Computed values

Compound & Space group & Functional & Remark & Calculated bandgap energy [eV] & expt. \\
\hline
germanium oxide & Pbcn, no. 60 & r²SCAN & - & 2.8 & GeO2 (amorphous): optical gap = 5.63 eV \\
chalcopyrite copper aluminium diselenide & - & HSE & - & 2.3 & band gap = 2.67 eV (direct) \\
BeIr$_2$Mn & Fm$\bar{3}$m, no. 225 & r²SCAN & - & 0.0 & - \\
F$_2$SZr & Pmma, no. 51 & DD-r2SCANH with spin-orbit coupling & - & 2.9 & - \\
cesium stannate & Cmcm, no. 63 & HSE & - & 4.2 & - \\
Ba$_2$O$_3$ & C2/m, no. 12 & HSE & - & 4.0 & - \\
F$_2$ORu & Cmmm, no. 65 & r²SCAN & - & 0.9 & - \\
Zn2Pt2W3MoS16 & Cmm2 & G0W0 with spin-orbit coupling & - & 2.1 & - \\
InS & I4/mcm & HSE & - & 0.6 & InS (orthorhombic, Pnnm): band gap = 1.9 eV \\
BiGeISe$_2$ & C2/m, no. 12 & r2SCAN+D4 & - & 1.1 & - \\
P$_3$S$_6$Tm$_7$ & P$\bar{3}$1m, no. 162 & DD-RSH-CAM & 4f levels left out & 1.1 & - \\
GeLi$_2$Ni & F$\bar{4}$3m, no. 216 & r²SCAN & - & 0.0 & - \\
zinc(II) sulfide & P4$_2$/mnm, no. 136 & HSE & - & 3.5 & ZnS (sphalerite, F-43m): band gap = 3.6 eV (at Γ) \\
Sr2CaO3 & P-3m1 & evGW0 & - & 6.1 & - \\
AsCl$_2$PSi$_2$ & P3, no. 143 & HSE & - & 3.5 & - \\
Al$_6$Cd$_6$Cu$_6$GeS$_{17}$ & Cm, no. 8 & r2SCANh & - & 0.9 & - \\